Computed values

At the ωB97X-D3(BJ) level, gaseous MoHCl2⁺ (triplet, cation of: dichlorohydridomolybdenum) shows a Hirshfeld charge on the Mo atom of 0.88 e, a Hirshfeld charge on the H atom of -0.02 e, a Hirshfeld charge on each Cl atom of 0.07 e, a Hirshfeld spin population on the Mo atom of 1.91, a Hirshfeld spin population on the H atom of 0.01 and a Hirshfeld spin population on each Cl atom of 0.04.
According to ωB97X-D3(BJ), gaseous Mo(SiMe3)F5⁻ (doublet, in loosely held pieces, anion of: pentafluoro(trimethylsilyl)molybdenum) (remark: lacks the spin-orbit correction) has a Hirshfeld charge on the Mo atom of 0.50 e, a least positive Hirshfeld charge on one F atom of -0.37 e, a most positive Hirshfeld charge on one F atom of -0.24 e, a Hirshfeld spin population on the Mo atom of 0.87, a lowest Hirshfeld spin population on one F atom of 0.00 and a highest Hirshfeld spin population on one F atom of 0.07.
At the ωB97X-D3(BJ) level, gaseous MoMe(CO)3⁺ (singlet, cation of: tricarbonyl(methyl)molybdenum) shows a Hirshfeld charge on the Mo atom of 0.66 e, a Hirshfeld charge on the methyl ligand of 0.10 e, a least positive Hirshfeld charge on one carbonyl ligand of 0.05 e and a most positive Hirshfeld charge on one carbonyl ligand of 0.09 e.
According to ωB97X-D3(BJ), gaseous MoFCl4⁺ (singlet, cation of: tetrachlorofluoromolybdenum) has a Hirshfeld charge on the Mo atom of 0.88 e, a Hirshfeld charge on the F atom of -0.15 e, a least positive Hirshfeld charge on one Cl atom of 0.03 e and a most positive Hirshfeld charge on one Cl atom of 0.08 e.